r²SCAN gives Si at a Ni site of the [001] Σ5 (310) symmetric tilt grain boundary in C1 (CaF2-type) NiSi2 (occupying an Ni lattice site 3.0 Å away from the interface plane, one antisite in 0.92 nm²) (remark: not checked against measurements) an impurity segregation energy with respect to a substitutional lattice site in bulk NiSi2 (negative if bound) of 0.25 eV.